1. face-centered cubic Rh (100) grown on orthorhombic PtGe (001): r2SCAN+rVV10 work of separation W_sep 3.79 J/m2, shortest nearest-neighbor distance across the interface 2.35 Å, contact potential 0.392 eV
2. body-centered cubic W (100) grown on α-Co2Si (100): r2SCAN+rVV10 work of separation W_sep 6.57 J/m2, shortest nearest-neighbor distance across the interface 2.33 Å, contact potential 0.252 eV
3. cubic AgCl (100) grown on B3 BeTe (110): r2SCAN+rVV10 work of separation W_sep 0.752 J/m2, shortest nearest-neighbor distance across the interface 2.04 Å, interface dipole barrier -1.25 eV
4. R-3m LaCuO2(01-12) on F-43m CdS(100): r2SCAN+rVV10 work of separation W_sep 0.819 J/m2, shortest nearest-neighbor distance across the interface 2.25 Å, interface dipole barrier -0.985 eV